Crystal	System	Method	Remark	Coverage-induced change in adsorption energy from the clean surface (positive if weaker) [eV]
HCOOH adsorbed on Ru(0001) precovered with 2.5 acac per nm²	1.59 nm² cell, acac: acetylacetonate	RPBE//rev-vdW-DF2	the same calculation in rev-vdW-DF2 missed its lab check on clean surfaces; the clean surface's cell may differ in width	0.65
CH3CHOH adsorbed on the Rh(111) surface with 1.9 preadsorbed acetylacetonate ligands per nm²	1.57 nm² cell, acac: acetylacetonate	r2SCAN+rVV10//rev-vdW-DF2	the same calculation in rev-vdW-DF2 missed its lab check on clean surfaces; the slab's lower magnetic state isn't used; the clean surface's cell may differ in width	0.15
CH3CHOH adsorbed on Mo(110) precovered with 10.7 CO per nm²	1.12 nm² cell	optB88-vdW//rev-vdW-DF2	the same calculation in rev-vdW-DF2 missed its lab check on clean surfaces; includes a transfer of charge that depends on the cell, and is probably overstated; it binds differently on the clean surface	0.76
CH3 adsorbed on Ir(211) precovered with 1.6 acac per nm²	1.82 nm² cell, acac: acetylacetonate	optB88-vdW//rev-vdW-DF2	the same calculation in rev-vdW-DF2 missed its lab check on clean surfaces; the layer has a lower arrangement that the search missed; the search may have missed a lower arrangement of the layer; the clean surface's cell may differ in width	0.07